PET-OMAD-S (machine-learned potential) gives 1T-TiSSe (P3m1) (remark: doubtful: it includes the strain energy of another functional's geometry) a formation energy from the elements of -1.26 eV atom⁻¹. DFT (PBEsol) gives the (100) surface of ZrTiCoSi2 (I-4m2) (5.6 Å film) an electron work function of 4.06 eV.